With PBEsol ΔSCF on r2SCAN+rVV10 geometries, we obtain for a surface Zr atom (bonded to 6 O, and to N of the adsorbate; 1.0 Å below the adsorbate-free surface's top heavy atom) beside the adsorbed product of the step O-H* + Hf(NMe2)4 → O-Hf(NMe2)3* + HNMe2 on hydroxylated monoclinic ZrO2(001), with 7.5 bridging OH per nm² (coverage 0.93 per nm²) (remark: its lab check passed, but had no case like this; its calibration, in a metal, may not carry over; the product may have lower forms; less sure for a transition metal in a compound) a Zr 3d5/2 core ionization energy (relative to the vacuum level of the surface with no adsorbate, calibrated using one experimental peak) of 186.09 eV.